Computed values

formula  symmetry  method  formation energy [eV/atom]
TiFeAs  Pnma  r2SCAN  -0.7
orthorhombic Co2NiGe2  Pmma, #51  revTPSS  -0.3
tetragonal Hf2Pt  I4/mmm, #139  r2SCAN  -0.8
cubic Ta6AgAu  Pm-3, #200  r2SCAN  0.1